First-principles data

## Sc2(SeO3)2(SeO4) (space group P21/c), point defect C(O), reduced coordinates (0.27, 0.72, 0.88), position 4e
r2SCAN with HSE06 band edges results
zero-phonon line for electron capture in charge state -1: 1.79 eV
Franck-Condon shift dFC for capture of an electron by a center of charge -1: 0.68 eV
average vibrational quantum for electron capture by a centre of charge -1: 71 meV
lower bound on the HR factor for electron capture at charge -1: 9.6
classical electron capture barrier ΔEb (initial charge -1): 0.45 eV
peak emission energy Eem for electron capture at charge -1 (if radiative): 1.11 eV